- ZrHf4Co in P4/mmm, No. 123: PBEsol+DMFT maximum dynamically screened moment of a d shell in the paramagnetic state 0.383 Bohr magnetons, maximum instantaneous local moment of a d shell 1.459 Bohr magnetons, mass enhancement factor 1.181
- (010) Ga2AlB2As5 surface in Cm, No. 8, 7.4 Å film: r2SCAN+SOC IP 5.3 eV
- HfZrIr6B in F-43m, No. 216: LAK (remark: doubtful: it includes the strain energy of another functional's geometry) ΔE_mix vs. Fm-3m Zr2Ir6B and Fm-3m Hf2Ir6B 0.809 meV atom⁻¹
- Co2AuS4 in I41/amd, No. 141, manganese substituting for gold, 1 in 4: HSE06 (remark: doubtful: it includes the strain energy of another functional's geometry) ΔE_sub -2.4 eV
- HfTaSi in Ima2, No. 46: LDA electronic DOS in a window of about ±0.4 eV centered on the Fermi energy 0.523 states/eV per atom
- Hf3Ge in P1, No. 1, neutral germanium self-interstitial, 32-atom cell: r2SCAN electronic DOS in a window of about ±0.4 eV centered on the Fermi energy 0.628 states/eV per atom
- (010) La2AgF8 surface in C2/m, No. 12, 11.3 Å film: HISS electronic DOS in a window of about ±0.2 eV centered on the Fermi energy 0.425 states/eV per atom
- CaPb2Te3 in Immm: vdW-DF3-opt1 effective mass of electrons 0.16 mₑ
- BaCaTi2O6 in Pmm2, No. 25: HISS mean atomic volume 12 A^3/atom
- Pt2S3Se in P21/m, No. 11, nanosheet, 2 layers: LDA calculated minimum direct energy gap 1.135 eV
- Ga3Al2BAs6 in P3m1, neutral F interstitial, 48-atom cell: PBEsol (remark: doubtful) net spin magnetization integrated over the cell 0.111 Bohr magnetons, max. atomic spin moment ms 0.032 Bohr magnetons
- (110) YRhPdZn surface in F-43m, No. 216, 11.4 Å film: PBEsol workfunction 3.7 eV
- Te2As2S in R-3m, sheet, 1 layer: HSE06+D3 conduction band minimum below the vacuum level 3.8 eV
- Y2HfP3 in P-3m1, No. 164, neutral vacant yttrium site, 24-atom cell, from the pure elements: HSE06 (remark: doubtful: it includes the strain energy of another functional's geometry) formation energy 5.5 eV
- CsCuAs in C2/m, No. 12: GAM electronic DOS in a window of about ±0.4 eV centered on the Fermi energy 0.633 states/eV per atom
- LaCoAs2 in P4/nmm, No. 129, neutral vacant lanthanum site, 32-atom cell: PBEsol+DMFT maximum dynamically screened moment of a d shell in the paramagnetic state 0.456 Bohr magnetons, maximum instantaneous local moment of a d shell 1.463 Bohr magnetons